First-principles data

According to r2SCAN+rVV10, ReAlSi [Imm2] has a formation energy from the elements of -0.50 eV/atom. At the r2SCAN+rVV10, from the Fermi surface level, orthorhombic KPdH₄ (potassium palladium hydride) [Cmmm] shows a ⟨ω_p⟩ of 2.07 eV.